Calculated properties

Compound	Space group	System	Theory	Remark	Result
the gas-phase reaction BiMe2(CF3) → BiMe2 + CF3	-	-	a collision-limit estimate on CCSD(T)//PBE0-D3(BJ)	not checked against measurements	log10 of an upper bound on the high-pressure rate constant in s⁻¹ (200 °C) -6.1; log10 of an upper bound on the high-pressure rate constant in s⁻¹ (300 °C) -1.8; log10 of an upper bound on the high-pressure rate constant in s⁻¹ (400 °C) 1.2
single Pt adatom on free-standing monolayer h-BN with one B monovacancy under 4% biaxial tensile strain	-	-	HSE06+rVV10 on r²SCAN+rVV10 geometries	not checked against measurements; leaving the opening costs more	barrier to pass through the sheet from where it lands 0.73 eV
the reaction cyclo[C(CH2)CHCHCHCH]* + O* → cyclo[C(CH)CHCHCHCH]* + OH* on Ir(211)	-	-	rev-vdW-DF2	not checked against measurements	reaction energy (each species adsorbed separately) 0.43 eV
product complex (PC) for the ligand exchange TiI4(g) + Al(C2H5)3(g) → Ti(C2H5)I3(g) + Al(C2H5)2I(g)	-	in the singlet electronic state	ωB97X-D3(BJ)	-	entropy at 298 K and 1 bar relative to the separated reactants -169.8 J/(mol K); I-Al distance (additional bond between the two reactants) 2.63 Å; I-Al Mayer bond order (additional bond between the two reactants) 0.63; total Hirshfeld charge on the first reactant's atoms 0.03 e
CH3CH(CH3)C(CH3)CH3(a) → CH3C(CH3)C(CH3)CH3(a) + H(a) on the (110) face of CsCl-prototype RuSi terminated by both Ru and Si	-	-	harmonic transition-state theory on RPBE//rev-vdW-DF2	-	log10 of the forward rate constant in s⁻¹ (200 °C) 11.8; log10 of the forward rate constant in s⁻¹ (300 °C) 12.1; log10 of the forward rate constant in s⁻¹ (400 °C) 12.4; log10 of the backward rate constant in s⁻¹ (300 °C, per site at unit coverages) 13.1
bcc W	-	orientation-averaged, single crystal, diffuse surface scattering (p = 0)	r²SCAN with spin–orbit coupling + a Boltzmann size-effect model	-	thin-film resistivity at 295 K (5 nm thick) 14.9 μΩ cm; thin-film resistivity at 295 K (10 nm thick) 10.4 μΩ cm; thin-film resistivity at 295 K (20 nm thick) 7.88 μΩ cm; thin-film resistivity at 295 K (50 nm thick) 6.31 μΩ cm
ZrF4 (β polymorph), (-111) surface	-	reaction Zr(PMe3)2* + 4 F* → Zr vacancy + ZrF4(PMe3)2(g) at a top Zr atom (originally bonded to 6 F), A = 1.80 nm² per surface cell	RPBE//r²SCAN+rVV10	not checked against measurements; a state may be metastable	desorption energy of the etch product -0.67 eV
H2O impurity (one molecule, intact or as two OH) in amorphous 3:1:1 In-Ga-Zn oxide	-	at a site beside a void where it rests at charge 0 as two hydroxyls, with O bonded to In at 2.20 Å, In at 2.21 Å, In at 2.42 Å, and O bonded to Ga at 1.88 Å, In at 2.16 Å, Fermi level at the conduction band minimum, against water vapour	DFT-HSE06	a learned potential made the glass; not checked against measurements, and a related check on crystals missed; without dispersion; one site in one model	formation energy (charge 0) -1.02 eV
NHNH* → NHN* + H* on Ni(111)	-	-	RPBE//rev-vdW-DF2	-	activation barrier from the adsorbed reactant 1.02 eV; energy of the transition state relative to the gas-phase reactant 0.05 eV
(2×1)-reconstructed Si(100) surface with each dimer capped by one OH and one H and all OH on the same side of the row	-	band of the Si-O stretch of O bonded to Hf and Si (mixed with the Hf-O stretch of O bonded to Hf and Si; one mode per cell) at the reacting site after the step O-H* + HfCl4 → O-HfCl3* + HCl, A_cell = 1.2 nm²	DFT-PBEsol	the product may have lower forms	mean length of the stretching bonds 1.660 Å
surface reaction Al(C2H5)2F_ads → Al(C2H5)2_ads + F_ads on CoAl(110), Al/Co termination	-	-	harmonic transition-state theory on r²SCAN+rVV10//rev-vdW-DF2	the same calculation in rev-vdW-DF2 missed its lab check on barriers; the slab's lower magnetic state isn't used; further bonds break past the saddle	log10 of the forward rate constant in s⁻¹ (200 °C) 7.2; log10 of the forward rate constant in s⁻¹ (300 °C) 8.3; log10 of the forward rate constant in s⁻¹ (400 °C) 9.1; log10 of the backward rate constant in s⁻¹ (300 °C, per site at unit coverages) 12.1; log10 of the reaction probability per collision from the gas (300 °C) 0.0
MoO2Cl2 on Si-terminated tetragonal MoSi2(112) with 8.1 preadsorbed Cl atoms per nm²	-	lateral cell area: 1.24 nm²	optB88-vdW//rev-vdW-DF2	the same calculation in rev-vdW-DF2 missed its lab check on clean surfaces; the surface itself rearranges; the layer rearranges into a higher form than its reference, and a lower one may exist; it may split as it lands; an adsorbed state may be short-lived; the layer has a lower arrangement that the search missed; may include a further rebuilding of the surface	change in adsorption energy from the clean surface (positive if weaker) 1.90 eV
Sc2Rh5GaB2	P4/mbm	r2SCAN structure	PBEsol + Boltzmann transport with a constant relaxation time	the same calculation in r2SCAN missed its lab check on Hall coefficients for a constant mean free path; so anisotropic that a polycrystal's value can lie far from the mean	ordinary weak-field Hall coefficient at 295 K (negative if electron-like) (field along a) 6.69 ×10⁻¹⁰ m³/C; ordinary weak-field Hall coefficient at 295 K (negative if electron-like) (field along c) 19.3 ×10⁻¹⁰ m³/C; ordinary weak-field Hall coefficient at 295 K (negative if electron-like) (averaged over directions) 10.9 ×10⁻¹⁰ m³/C
bare Ru(0001) versus amorphous HfO2 with 6.7 OH per nm²	-	initial uptake of dichlorobis(cyclopentadienyl)hafnium with no inhibitor, precursor at 10 Pa	transition-state theory on optB88-vdW//r²SCAN+rVV10 (no better than guessing on published processes)	r2SCAN+rVV10 missed its lab check on sticking probabilities; first steps on ideal surfaces, not a film's selectivity; one patch of a glass that a learned potential made; this approach missed its lab check on selectivity; uptake on Ru(0001) may be too high	log10 of the uptake rate on Ru(0001) over that on HfO2 (150 °C) 0.0; log10 of the uptake rate on Ru(0001) over that on HfO2 (250 °C) 0.0; log10 of the uptake rate on Ru(0001) over that on HfO2 (350 °C) 0.1
a-InGaZnO4 cooled at a rate of 270 × 10¹² K/s	-	O atom (bonded to 2 In and 1 Ga; 3.19 Å from the defect) at an O vacancy (charge +2; the missing O was bonded to 2 In, 1 Ga and 1 Zn; nearest metals In at 2.3 Å, Zn at 2.5 Å, In at 3.0 Å, Ga at 3.3 Å and Ga at 3.4 Å)	HSE06 on r²SCAN geometries	such values missed their lab check; a learned potential made the glass; includes a lasting rearrangement of the glass	quadrupole coupling C_Q of ¹⁷O 6.24 MHz
clean Mo(110)	-	reaction [C5H7O2]* + Ru(EtCp)2 → EtCp* + [C5H7O2]Ru(EtCp)* (Ru(EtCp)2 = bis(ethylcyclopentadienyl)ruthenium) at a full inhibitor layer of acetylacetone (enol) (bound by Hacac → C5H7O2* + ½ H2; 3.3 per nm²), 1.54 nm² surface unit cell, gas-phase pressure of 10 Pa	transition-state theory on rev-vdW-DF2//r²SCAN+rVV10	not checked against measurements; from a constrained structure, not a true saddle; the final products' energy is unknown; with estimated vibrations	log10 of the net rate per site in s⁻¹, ignoring competing reactions (150 °C) -58.4; log10 of the net rate per site in s⁻¹, ignoring competing reactions (250 °C) -47.5; log10 of the net rate per site in s⁻¹, ignoring competing reactions (350 °C) -40.1
amorphous 2:1:2 indium-gallium-zinc oxide	-	Zn atom (bonded to 4 O; 2.76 Å from the defect) at interstitial H (charge +1; as a hydroxyl; nearest metals In at 2.6 Å, In at 2.7 Å, Zn at 2.7 Å, Zn at 2.8 Å and Zn at 3.0 Å)	DFT-r2SCAN	not checked against measurements; a learned potential made the glass; without the cell's charged background, about 0.2 eV higher per unit of positive charge; with the core hole its sign may differ	initial-state Zn 1s binding-energy shift (relative to its element's mean in the defect-free film) -0.40 eV; initial-state Zn 1s binding-energy shift (relative to the same atom without the defect) 0.06 eV
free pair of neutral boron and rubidium atoms	-	most stable electronic state found, E = 0 for the dissociated atoms	scalar-relativistic PBE0	not checked against measurements	interaction energy (1.5 Å apart) 6.077 eV; interaction energy (1.6 Å apart) 4.194 eV; interaction energy (1.8 Å apart) 1.811 eV; interaction energy (2 Å apart) 0.444 eV; interaction energy (2.2 Å apart) -0.325 eV; interaction energy (2.4 Å apart) -0.700 eV
Br atom transfer from adsorbed TaBr2 to the Si-terminated TaSi2(10-12) surface, leaving TaBr*	-	-	harmonic transition-state theory on r²SCAN+rVV10//rev-vdW-DF2	the same calculation in rev-vdW-DF2 missed its lab check on barriers	log10 of the forward rate constant in s⁻¹ (200 °C) 9.2; log10 of the forward rate constant in s⁻¹ (300 °C) 9.8; log10 of the forward rate constant in s⁻¹ (400 °C) 10.2; log10 of the backward rate constant in s⁻¹ (300 °C, per site at unit coverages) 8.2
amorphous In-Zn-O with In:Zn = 1:1	-	Zn atom (bonded to 4 O; 3.98 Å from the defect) at an O vacancy holding one H (charge +1; as H on metal; the missing O was bonded to 2 In and 1 Zn; nearest metals In at 2.0 Å, Zn at 2.1 Å, In at 2.2 Å, In at 3.1 Å and Zn at 3.7 Å)	LAK on r²SCAN geometries	such values missed their lab check; a learned potential made the glass	quadrupole coupling C_Q of ⁶⁷Zn 10.9 MHz
ZrO2 (polar orthorhombic Pca2₁) doped with Gd on 12.5% of the cation sublattice and charge-balanced by vacancies on 3.12% of O sites	-	(111) epitaxial film, 0% biaxial strain, alloy modeled by one Zr28Gd4O62 SQS	DFT (LDA)	not checked against measurements; a more distorted form of the stress-free polar phase is lower	mean static permittivity (at fixed strain) 32.0; static permittivity normal to the film (at fixed strain) 29.1; mean optical permittivity 5.30; static permittivity along the long axis a (at fixed strain) 20.9; static permittivity along b (at fixed strain) 27.2; static permittivity along the polar axis c (at fixed strain) 47.9
4H-SiC	P63mc	interstitial N, net spin 1 μB at charge +2 and 0 μB at charge +1	HSE06 + one-dimensional multiphonon theory	such values missed their lab check badly, and real capture can be far faster	direct multiphonon capture cross-section at 300 K (hole capture at charge +1) 1.3e-18 cm²; direct multiphonon capture cross-section at 150 K (hole capture at charge +1) 1.7e-19 cm²; direct multiphonon capture cross-section at 450 K (hole capture at charge +1) 3.8e-18 cm²; direct multiphonon capture coefficient at 300 K (hole capture at charge +1) 1.2e-11 cm³/s; activation energy of the capture cross-section near 300 K (hole capture at charge +1) 0.07 eV
hcp Ru(10-12) with a flat, clean surface	-	cut with its top layer 0.53 Å above the next, primitive surface cell	r²SCAN + Boltzmann transport	this method missed its lab check	diffuseness 1 - p of electron scattering (share of drift momentum lost, 0 if specular) 0.770; added resistivity times thickness per surface of a thick film (averaged over current directions) 7.65 μΩ cm nm; added resistivity times thickness per surface of a thick film (current along [1-210]) 3.87 μΩ cm nm; added resistivity times thickness per surface of a thick film (current along [10-1-1]) 11.44 μΩ cm nm; diffuseness 1 - p of electron scattering (share of drift momentum lost, 0 if specular) (before relaxation) 0.720; added resistivity times thickness per surface of a thick film (if it were fully diffuse) 9.94 μΩ cm nm
gaseous Hf(OMe)4(OH2)⁺	-	doublet, cation of: aquatetramethoxohafnium	ωB97X-D3(BJ)	-	Hirshfeld charge on the Hf atom 0.85 e; least positive Hirshfeld charge on one methoxo ligand -0.15 e; most positive Hirshfeld charge on one methoxo ligand 0.30 e; Hirshfeld charge on the aqua ligand 0.32 e; Hirshfeld spin population on the Hf atom 0.00; lowest Hirshfeld spin population on one methoxo ligand 0.00
atomic O adsorbed on fluorinated α-Al2O3(0001), with 15.3 bridging F per nm²	-	coverage 0.73 per nm², reacted: OF (with F from the surface, on Al)	r²SCAN+rVV10	not checked against measurements; other products may be lower	reactive adsorption energy from the gas (negative if exothermic) -0.21 eV
Ca2Pd3Ge	No. 166	at the r2SCAN equilibrium geometry	DFT-PBEsol	-	mean Fermi velocity 6.92 ×10⁵ m/s
BaO in the rock-salt structure	-	stress-free, space group Fm-3m, pseudocubic axes a ≤ b ≤ c, single domain at 0 K and fixed strain	DFT-PBEsol	this method missed its lab check; the soft mode is very sensitive to the pseudopotentials	static permittivity along a 109; static permittivity along b 109; static permittivity along c 109
the aqueous reaction H3PO4 + SiF2(OH)(NHSiH3) → SiH3(NH2) + SiF2(OH)(OP(O)(OH)2)	-	undissociated molecules at 1 mol/L in pure water, no explicit solvent	r²SCAN-D4/SMD//B3LYP-D4	checked against only a few measurements	Gibbs energy of reaction at 25 °C -13.7 kJ/mol
otherwise uncovered silicon (001) surface with 2×1 periodicity	-	reaction H* + H* → H2(g) (recombinative desorption) at facing atoms of two dimer rows (Si-H and Ge-H), lateral cell area of 2.36 nm²	RPBE//r²SCAN+rVV10	not checked against measurements; a bare dimer is flat rather than buckled in some state; a state with two lone dangling bonds may have a lower, spin-polarized form	reaction energy (to the separated products) 0.79 eV
an isolated pair of neutral Ne and Sr atoms	-	lowest electronic state found, head-on collision, by centre-of-mass energy	scalar-relativistic PBE0	not checked against measurements	distance of closest approach (at 1000 eV) 0.4609 Å; distance of closest approach (at 3000 eV) 0.3009 Å
gaseous Ta(OMe)	-	name: methoxotantalum	ωB97M-V without VV10//ωB97X-D3(BJ)	-	dipole moment 1.93 D
dissociative attachment process e + IrCl(PF3) → Cl⁻ + Ir(PF3) in the gas phase	-	-	PBE0-D3(BJ)//ωB97X-D3(BJ)	not checked against measurements	thermochemical threshold energy at 0 K -0.05 eV